crystal  system  theory  shortest Si–Si bond length [Å]  longest Si–Si bond length [Å]  silicon–carbon bond distance to the adsorbate [Å]
bare Si(100), with buckled dimers (p(2×2))  surface Si atom (bonded to 3 Si, and to C of the adsorbate; 0.4 Å below the adsorbate-free surface's top heavy atom; one of 2 alike) beside intact adsorbed CH2, coverage 0.85 per nm²  r²SCAN+rVV10  2.34  2.36  1.91